First-principles data

[r2SCAN+U] VO in Pmmn: net magnetic moment = 0.00 μB per atom